crystal, symmetry, system, method, magnetic moment per atom [μB per atom]
PdNiCu2, "R-3m, #166", "(11-20) surface, 6.5 Å film", PBEsol, 0.09
VTiSi4, "F222, #22", "(110) surface, 6.0 Å film", r2SCAN, 0.23